Computed values

LaZrZn6 (space group P-6m2, hexagonal) was studied in HSE (remark: doubtful: it includes the strain energy of another functional's geometry), where its energy of formation equals -0.23 eV per atom.